DFT results

Within r²SCAN, Sn in place of Si at the interface of CoSi2(001) on Si(001), sevenfold (1.69×10¹⁴ per cm²) (remark: the contact is strongly strained; a lone dopant may differ; an idealized interface; this method failed its lab check) is found to have a substitutional impurity energy on the silicon site in the second atomic plane of CoSi2, referenced to the principal interface site of 0.00 eV and a dopant energy on the Si sublattice deep inside CoSi2, relative to the primary interface site of 0.99 eV. Within HSE, O in place of As at the interface of Au(001) on GaAs(001) (1.56×10¹⁴ per cm²) (remark: an idealized interface; the same calculation in r2SCAN failed its lab check on Si and Ge) is found to have a dopant energy on the As sublattice deep inside GaAs, relative to the primary interface site of 1.12 eV, an energy difference ΔE when replacing As in the fourth GaAs atomic layer, measured from the main interface site of 0.62 eV and a substitutional impurity energy on the arsenic site in the second atomic plane of GaAs, referenced to the principal interface site of 0.00 eV. F-43m InP(100) on P63mc BeO(10-10) was studied in r²SCAN+rVV10 with HSE06 band edges, where its valence band offset (InP relative to BeO) equals 3.34 eV and its conduction band offset (InP relative to BeO) equals -4.87 eV. GeO2 on Ge(001) with N incorporated on Ge sites at the interface (1.55×10¹⁴ per cm²) was studied in r²SCAN (remark: another sort of site lies lower; energies inside the oxide are probably several eV too high; an idealized interface; this method failed its lab check), where its energy on the substitutional site in the interior of Ge relative to the main interface site equals 0.86 eV, its E(Ge site, 6th atomic layer of Ge) − E(main interface site) equals 0.80 eV, its energy at the substitutional site in the third Ge atomic layer relative to the main interface site equals 0.71 eV, its substitutional impurity energy in the second atomic plane of germanium, referenced to the principal interface site equals 0.00 eV, its energy with respect to the main interfacial site when replacing Ge in the first atomic layer of germanium equals 2.94 eV and its site preference energy for O substitution in the interface, measured from the main interface site equals -0.48 eV.